WAlO4 (Cm)
functional: SCAN
remark: doubtful: it includes the strain energy of another functional's geometry
total-energy difference E − E(ordered C2/m): 146.7 meV/atom

Fe7Ge (Fm-3m)
functional: SCAN+rVV10
N(E) within ~0.2 eV of E_F: 0.680 states/eV per atom
spin polarisation in the vicinity of the Fermi level: -45.40 %
maximum local spin moment: 2.856 Bohr magnetons

PbSn4O9 (C2)
functional: r²SCAN
mean first-shell distance at the Sn site: 2.008 angstrom

Cu7Ag (Fm-3m), lattice fixed to that of Pd7Ag
functional: BEEF-vdW
remark: doubtful
Voigt–Reuss–Hill shear modulus: 23.12 GPa
polycrystalline Young's modulus (Hill): 56.08 GPa
C44: 31.18 GPa
ν_H: 0.213
longitudinal wave speed c_L in a polycrystal: 2.979 km/s
transverse wave speed c_T in a polycrystalline solid: 1.800 km/s

CoRu5Sn6 (C2/m), +1.2% biaxial strain in the (001) plane
functional: CHGNet 0.3.0 (machine-learned potential)
elastic strain energy: 1.823 meV/atom
avg. in-plane stress (+ = tension): 1.250 GPa

Na3AuTe2 (I4132), +2.4% strain applied along the [111] axis
functional: HSE
volume: 31 Å^3/atom

NbVBr6 (Fm-3m), pressure: 2 GPa
functional: PET-OMat-S (machine-learned potential)
volume: 33 Å^3/atom

IrPt5Cu4 (P4/mmm)
functional: PET-OMat-S (machine-learned potential)
Voigt–Reuss–Hill shear modulus: 72.14 GPa
polycrystalline Young's modulus (Hill): 193.1 GPa
C11: 330.4 GPa
C12: 125.5 GPa
C13: 165.6 GPa
C33: 229.7 GPa

Zr2SiC (P63/mmc)
functional: HSE
N(E) within ~0.2 eV of E_F: 0.274 states/eV per atom

Mg4Pt2PdCu (R-3m)
functional: SOGGA11
N(E) within ~0.2 eV of E_F: 0.343 states/eV per atom

zinc-blende ZnTe, +2.4% shear deformation between [110] and [001]
functional: r²SCAN
orientationally averaged effective hole mass (harmonic average): 0.245 m_e
elastic strain energy: 1.729 meV/atom
τ_shear: 0.806 GPa
expt.: unstrained ZnTe (F-43m): hole mass = 0.6 m_e (300 K)

BeHgZn2Te2Se2 (P1)
functional: MACE-MPA-0 (machine-learned potential)
formation energy: -0.5 eV per atom

neptunium disilicide (NpSi2) (C2/c), biaxial ε_∥ = +3%, (001) plane
functional: GGA-PBEsol
cell length a: 5.652 angstrom
b-axis length: 5.645 angstrom
c lattice constant: 7.400 angstrom
ρ_calc: 8.889 g/cm3
average nearest-neighbor distance: 2.535 angstrom
shortest bond length from Np to its first coordination sphere: 3.031 angstrom
expt.: unstrained NpSi2 (I41/amd): density = 9.08 g/cm³ (X-ray)

KInO2 (R-3m)
functional: SevenNet-l3i5 (machine-learned potential)
remark: doubtful: the cell is unstable against strain in DFT
C11: 140.2 GPa
C12: 57.94 GPa
C13: 25.12 GPa
C33: 219.1 GPa
C44: -33.11 GPa

C14N2H6SeS (P1), at 3 GPa
functional: r2SCAN+D3(BJ)
calculated minimum direct energy gap: 1.757 eV

B4NP2As (P3m1), pressure: 10 GPa
functional: r²SCAN
remark: doubtful: the gap is so narrow that the bands may be crossed or inverted
calculated minimum direct energy gap: 0.049 eV